Calculated properties

When a neutral Nb vacancy (next to 6 Se) in NbWS2Se2 (space group P3m1) (48-atom cell) is calculated with rVV10, the density of states within about 0.4 eV of the Fermi level is 0.333 states/eV per atom.
We ran optB88-vdW on the (1 0 0) facet of Cs2CdAsH (space group P21/m) (7.2 Å thick film) and found that its ionization potential is 1.88 eV.
When Se substituting for P (9-fold site) in YbRh6P4 (space group P3) (1 in 12) is calculated with r2SCAN, the substitution energy is 2.12 eV.
We ran r²SCAN+SOC on the (0 1 0) facet of Hf5C4N (space group Immm) (9.2 Å thick film) and found that its density of states within about 0.2 eV of the Fermi level is 0.183 states/eV per atom.
When Ca3InNSb2 (space group Immm) is calculated with r2SCAN, the density of states within about 0.4 eV of the Fermi level is 0.125 states/eV per atom.
When a neutral vacant Pb site (site 2 of 4) in Pb7SnSe8 (space group P-1) (pure-element reservoirs, 32-atom supercell) is calculated with PET-OMAD-S (machine-learned potential), the formation energy is 1.35 eV.
We ran LDA on La substituting for Y in YSc7 (space group Fm-3m) (1 in 4) (remark: doubtful: it includes the strain energy of another functional's geometry) and found that its substitution energy is 0.00 eV.
We ran r2SCAN on a neutral F interstitial defect in ZnTiN2 (space group I-42d) (supercell of 40 atoms) and found that its largest shift of a host atom is 0.167 Å.
When a Pb-for-Sn substitution in ζ-Cu10Sn3 (space group P63/m) (1 out of 6) is calculated with r2SCAN, the substitution energy is 0.76 eV.
We ran v2-sregTM on Sn2Ge5 (space group P-1) and found that its density of states within about 0.4 eV of the Fermi level is 0.067 states/eV per atom.
We ran PBEsol on an Al-for-Ga substitution in Ba2Au6ZnGa (space group R-3m) (1 out of 4) and found that its substitution energy is -0.37 eV.
We ran r2SCAN on a Mo-for-P substitution in chalcopyrite-type CuPN2 (doped with 25% molybdenum) (remark: doubtful: differences from other cells or methods may come from unequal k-meshes, smearings or other settings) and found that its largest spin moment on one atom is 0.577 μB.